{"compound": "solid Cr(C13H15)2 (C13H15 has SMILES CC(C)(C)[c-]1ccc2ccccc21)", "system": "P21/c phase, molecular solid, 2 formula units in each primitive cell", "method": "rev-vdW-DF2", "average Cr-C bond distance [Å]": 2.301, "intermolecular d_min(C···H) [Å]": 2.66, "smallest intermolecular H–H separation [Å]": 2.21, "smallest intermolecular C–C separation [Å]": 3.58}